With r²SCAN+rVV10, we obtain for the (10-1) surface of Nb2VSe8S in P21/m a WF of 5.2 eV.